tetragonal MoNi$_{8}$ (space group I4/mmm); r²SCAN+rVV10; compression modulus 243 GPa
tetragonal Mn$_{3}$Co$_{4}$Ge (space group I4/mmm); r2SCAN; compression modulus 206 GPa
monoclinic Ta$_{3}$NbC (space group C2/m); r2SCAN; compression modulus 218 GPa
arsenopyrite-type RuSbTe; r2SCAN; compression modulus 114 GPa
orthorhombic CaRhAs$_{2}$ (space group Pnma); r2SCAN; compression modulus 69 GPa
hexagonal Fe$_{3}$InGe$_{2}$ (space group P6/mmm); r2SCAN; compression modulus 117 GPa
orthorhombic Mg$_{3}$MnRh$_{4}$ (space group Pmmm); r2SCAN; compression modulus 139 GPa
P4O7S (space group P-1); r²SCAN+rVV10; compression modulus 12 GPa
Ba2SrThTe7 (space group Imm2); r²SCAN+rVV10; compression modulus 35 GPa
tetragonal Ni$_{6}$BeSi (space group P4/mmm); r2SCAN; compression modulus 225 GPa
tetragonal MgGa$_{2}$SnN$_{4}$ (space group I-42m); r2SCAN; compression modulus 163 GPa
hexagonal LuMn$_{6}$AlGe$_{5}$ (space group P6mm); r2SCAN; compression modulus 130 GPa
Na4Si23 (space group Pm-3n); r2SCAN; compression modulus 84 GPa
rhombohedral MgMnZr$_{2}$O$_{6}$ (space group R3); r2SCAN; compression modulus 170 GPa
chalcopyrite CdSnSb$_{2}$; PBEsol; compression modulus 43 GPa
cubic AgSe$_{2}$ (space group Pa-3); r²SCAN+rVV10; compression modulus 63 GPa